With LDA, we obtain for InGaN₂ [P3m1] ((0001) in-plane biaxial strain of -1.5%) a lattice strain perpendicular to the (0001) planes of 0.910 %.